DFT results

[r2SCAN] Ca2HoTaO6 [P21/c]: rms displacement at 298 K (Ca, a) = 0.085 Å, rms displacement at 298 K (Ca, b) = 0.080 Å, rms displacement at 298 K (Ca, c) = 0.091 Å, rms displacement at 298 K (Ho, a) = 0.065 Å, rms displacement at 298 K (Ho, b) = 0.061 Å, rms displacement at 298 K (Ho, c) = 0.066 Å
[r2SCAN] HoLiSe2 [R-3m, rhombohedral]: rms displacement at 298 K (Li, c) = 0.185 Å, rms displacement at 298 K (Li, perpendicular to c) = 0.205 Å, rms displacement at 298 K (Ho, c) = 0.107 Å, rms displacement at 298 K (Ho, perpendicular to c) = 0.086 Å, rms displacement at 298 K (Se, c) = 0.095 Å, rms displacement at 298 K (Se, perpendicular to c) = 0.092 Å
[r2SCAN+rVV10] Hg2BeTe3 [Cmc21]: rms displacement at 298 K (Hg, a) = 0.174 Å, rms displacement at 298 K (Hg, b) = 0.175 Å, rms displacement at 298 K (Hg, c) = 0.173 Å, rms displacement at 298 K (Be, a) = 0.126 Å, rms displacement at 298 K (Be, b) = 0.123 Å, rms displacement at 298 K (Be, c) = 0.123 Å
[r2SCAN] Y3O2F5 [Pnma, orthorhombic]: rms displacement at 298 K (Y, a) = 0.063 Å, rms displacement at 298 K (Y, b) = 0.071 Å, rms displacement at 298 K (Y, c) = 0.065 Å, rms displacement at 298 K (O, a) = 0.069 Å, rms displacement at 298 K (O, b) = 0.074 Å, rms displacement at 298 K (O, c) = 0.077 Å
[r2SCAN] CaCrO4 [I41/amd]: rms displacement at 298 K (Ca, c) = 0.080 Å, rms displacement at 298 K (Ca, perpendicular to c) = 0.096 Å, rms displacement at 298 K (Cr, c) = 0.070 Å, rms displacement at 298 K (Cr, perpendicular to c) = 0.089 Å, rms displacement at 298 K (O, c) = 0.100 Å, rms displacement at 298 K (O, perpendicular to c) = 0.124 Å
[r2SCAN+U] VMg5O6 [C2/m, monoclinic]: rms displacement at 298 K (Mg, a) = 0.063 Å, rms displacement at 298 K (Mg, b) = 0.064 Å, rms displacement at 298 K (Mg, c) = 0.064 Å, rms displacement at 298 K (V, a) = 0.054 Å, rms displacement at 298 K (V, b) = 0.053 Å, rms displacement at 298 K (V, c) = 0.054 Å
[r2SCAN] MgSbAsO6 [P-31c, trigonal]: rms displacement at 298 K (Mg, c) = 0.077 Å, rms displacement at 298 K (Mg, perpendicular to c) = 0.080 Å, rms displacement at 298 K (Sb, c) = 0.069 Å, rms displacement at 298 K (Sb, perpendicular to c) = 0.051 Å, rms displacement at 298 K (As, c) = 0.063 Å, rms displacement at 298 K (As, perpendicular to c) = 0.052 Å
[r2SCAN] AuCu3S2 [P1, triclinic]: rms displacement at 298 K (Cu, a) = 0.153 Å, rms displacement at 298 K (Cu, b) = 0.184 Å, rms displacement at 298 K (Cu, c) = 0.138 Å, rms displacement at 298 K (Au, a) = 0.131 Å, rms displacement at 298 K (Au, b) = 0.138 Å, rms displacement at 298 K (Au, c) = 0.119 Å
[r2SCAN] chalcopyrite SnZnP2 [I-42d, tetragonal]: rms displacement at 298 K (Zn, c) = 0.100 Å, rms displacement at 298 K (Zn, perpendicular to c) = 0.100 Å, rms displacement at 298 K (Sn, c) = 0.086 Å, rms displacement at 298 K (Sn, perpendicular to c) = 0.087 Å, rms displacement at 298 K (P, c) = 0.087 Å, rms displacement at 298 K (P, perpendicular to c) = 0.087 Å
[r2SCAN] Sc4GeTe3 [Cmmm]: rms displacement at 298 K (Te, a) = 0.087 Å, rms displacement at 298 K (Te, b) = 0.089 Å, rms displacement at 298 K (Te, c) = 0.088 Å
[r2SCAN+U] CoMg5O6 [C2/m, monoclinic]: rms displacement at 298 K (Mg, a) = 0.064 Å, rms displacement at 298 K (Mg, b) = 0.064 Å, rms displacement at 298 K (Mg, c) = 0.064 Å, rms displacement at 298 K (Co, a) = 0.062 Å, rms displacement at 298 K (Co, b) = 0.059 Å, rms displacement at 298 K (Co, c) = 0.060 Å
[r2SCAN+rVV10] Pt2Te3 [R-3m, rhombohedral]: rms displacement at 298 K (Pt, c) = 0.086 Å, rms displacement at 298 K (Pt, perpendicular to c) = 0.069 Å, rms displacement at 298 K (Te, c) = 0.088 Å, rms displacement at 298 K (Te, perpendicular to c) = 0.078 Å
[r2SCAN+U] hexagonal FeNaCs2F6: rms displacement at 298 K (Cs, c) = 0.135 Å, rms displacement at 298 K (Cs, perpendicular to c) = 0.123 Å, rms displacement at 298 K (Na, c) = 0.109 Å, rms displacement at 298 K (Na, perpendicular to c) = 0.117 Å, rms displacement at 298 K (Fe, c) = 0.093 Å, rms displacement at 298 K (Fe, perpendicular to c) = 0.097 Å
[r2SCAN] CuFe2InSe4 [I-42m]: rms displacement at 298 K (Cu, c) = 0.131 Å, rms displacement at 298 K (Cu, perpendicular to c) = 0.134 Å, rms displacement at 298 K (Fe, c) = 0.110 Å, rms displacement at 298 K (Fe, perpendicular to c) = 0.122 Å, rms displacement at 298 K (In, c) = 0.116 Å, rms displacement at 298 K (In, perpendicular to c) = 0.115 Å
[r2SCAN] Pd25Ge9 [P-3, trigonal]: rms displacement at 298 K (Pd, c) = 0.097 Å, rms displacement at 298 K (Pd, perpendicular to c) = 0.101 Å, rms displacement at 298 K (Ge, c) = 0.091 Å, rms displacement at 298 K (Ge, perpendicular to c) = 0.092 Å
[r2SCAN+U] FeTi4(PO4)6 [P-1]: rms displacement at 298 K (Fe, a) = 0.080 Å, rms displacement at 298 K (Fe, b) = 0.080 Å, rms displacement at 298 K (Fe, c) = 0.079 Å, rms displacement at 298 K (Ti, a) = 0.067 Å, rms displacement at 298 K (Ti, b) = 0.067 Å, rms displacement at 298 K (Ti, c) = 0.067 Å
[r2SCAN+rVV10] BaIn2Se2S2 [Cccm]: rms displacement at 298 K (Ba, a) = 0.134 Å, rms displacement at 298 K (Ba, b) = 0.108 Å, rms displacement at 298 K (Ba, c) = 0.112 Å, rms displacement at 298 K (In, a) = 0.093 Å, rms displacement at 298 K (In, b) = 0.134 Å, rms displacement at 298 K (In, c) = 0.132 Å
[r2SCAN] Ba7TiB6O18 [R-3, rhombohedral]: rms displacement at 298 K (Ba, c) = 0.103 Å, rms displacement at 298 K (Ba, perpendicular to c) = 0.100 Å, rms displacement at 298 K (Ti, c) = 0.070 Å, rms displacement at 298 K (Ti, perpendicular to c) = 0.079 Å, rms displacement at 298 K (B, c) = 0.086 Å, rms displacement at 298 K (B, perpendicular to c) = 0.090 Å
[r2SCAN] BaSbAsO6 [P312, trigonal]: rms displacement at 298 K (O, c) = 0.094 Å, rms displacement at 298 K (O, perpendicular to c) = 0.086 Å
[r2SCAN] Ba5B4O10F2 [C2/c, monoclinic]: rms displacement at 298 K (Ba, a) = 0.104 Å, rms displacement at 298 K (Ba, b) = 0.093 Å, rms displacement at 298 K (Ba, c) = 0.105 Å, rms displacement at 298 K (B, a) = 0.092 Å, rms displacement at 298 K (B, b) = 0.092 Å, rms displacement at 298 K (B, c) = 0.098 Å
[r2SCAN+rVV10] stibioclaudetite (SbAsO3): rms displacement at 298 K (Sb, a) = 0.103 Å, rms displacement at 298 K (Sb, b) = 0.119 Å, rms displacement at 298 K (Sb, c) = 0.108 Å, rms displacement at 298 K (As, a) = 0.103 Å, rms displacement at 298 K (As, b) = 0.106 Å, rms displacement at 298 K (As, c) = 0.098 Å
[r2SCAN] NaY(PO4)F [C2/m]: rms displacement at 298 K (P, a) = 0.066 Å, rms displacement at 298 K (P, b) = 0.067 Å, rms displacement at 298 K (P, c) = 0.060 Å, rms displacement at 298 K (O, a) = 0.096 Å, rms displacement at 298 K (O, b) = 0.103 Å, rms displacement at 298 K (O, c) = 0.088 Å
[r2SCAN] HgZn3S4 [Pmn21]: rms displacement at 298 K (Hg, a) = 0.135 Å, rms displacement at 298 K (Hg, b) = 0.138 Å, rms displacement at 298 K (Hg, c) = 0.135 Å, rms displacement at 298 K (Zn, a) = 0.109 Å, rms displacement at 298 K (Zn, b) = 0.109 Å, rms displacement at 298 K (Zn, c) = 0.109 Å
[r2SCAN+rVV10] ZrHfS6 [Pm, monoclinic]: rms displacement at 298 K (Hf, a) = 0.084 Å, rms displacement at 298 K (Hf, b) = 0.065 Å, rms displacement at 298 K (Hf, c) = 0.084 Å, rms displacement at 298 K (Zr, a) = 0.081 Å, rms displacement at 298 K (Zr, b) = 0.065 Å, rms displacement at 298 K (Zr, c) = 0.085 Å